Computed values

[HSE06 on r²SCAN geometries] amorphous In-Ga-Zn oxide (In:Ga:Zn = 2:1:1), O atom (neighbours Ga at 1.91 Å (which has 4 O), In at 2.21 Å (5 O), In at 2.22 Å (6 O), In at 2.29 Å (6 O); 3.23 Å from the defect) at an O vacancy holding one H (charge 0; as H on metal; the missing O was bonded to 2 In and 1 Ga; nearest metals In at 1.7 Å, Ga at 2.0 Å, In at 2.2 Å, Zn at 3.8 Å and In at 3.9 Å) (remark: a learned potential made the glass; it may ionize in a larger cell; this form is never the stable one in HSE06): integrated s spin density within the atom's PAW sphere = 0.009 electrons, np↑ − np↓ within the atomic PAW sphere = 0.065 electrons